Computed values

Q: What does DFT-PBEsol give for Li3VSe2Te2 (Cmm2, #35)?
A: The conduction-band effective mass is 1.66 m₀.

Q: What does vdW-DF3-opt1 give for Hf3NbCN3 (Amm2, #38)?
A: The calculated E_g is 0.0 eV.

Task: estimate the SevenNet-l3i5+D3(BJ) (machine-learned potential) result for alpha-As2Te3 (-4.5% strain along [001], no Poisson relaxation).
Answer: frequency of the lowest Γ-point optical mode (negative values denote imaginary frequencies) 35.12 cm⁻¹

Q: What does DFT-PBEsol give for ordered Mg0.4Cd0.4Zn0.2Te (I-4m2, #119) (remark: without LO-TO splitting)?
A: The highest Γ-point phonon frequency is 284 cm⁻¹.

Q: What does DFT-PBEsol give for Ti3Mo2Pt (P4/mmm, #123)?
A: The bulk modulus B is 197 GPa.

Q: What does r²SCAN+D3(BJ)-ATM give for ZnBiI (Cmcm, #63) (uniaxial strain ε = -1.6% along [001])?
A: The atomic volume is 36 Å³ per atom.

Q: What does DFT-r2SCAN give for InGa4P4Sb (R3m)?
A: The atomic volume is 23 Å³ per atom.

Q: What does DFT-r2SCAN give for TaW2VP4 (C2)?
A: The average V-site bond length (6 nearest neighbors) is 2.433 angstrom.

Task: estimate the PET-MAD-S 1.6 (machine-learned potential) result for Al4BAs5 (R3m, #160).
Answer: shear modulus (VRH average) 45.73 GPa, Young's modulus (Voigt–Reuss–Hill average) 114.0 GPa, C11 135.8 GPa, C12 43.49 GPa, C13 36.93 GPa and C33 171.0 GPa

Q: What does DFT-r2SCAN give for CdAs2PbO6 (R3, #146)?
A: The calculated minimum direct band gap is 1.407 eV.

Q: What does DFT-r2SCAN give for KSrSb (F-43m, #216)?
A: The crystal density is 3.209 g/cm3, the avg. NN distance r_NN is 3.469 angstrom, the lattice parameter a is 8.012 angstrom and the average Sb-site bond length (8 nearest neighbors) is 3.469 angstrom.

Task: estimate the DFT-r2SCAN result for ordered Ba0.5Ca0.5InAlTe4 (P422, #89) (under biaxial strain of -1% in the (001) plane).
Answer: E_strain 1.169 meV/atom and average in-plane normal stress (+ tensile, − compressive) -0.528 GPa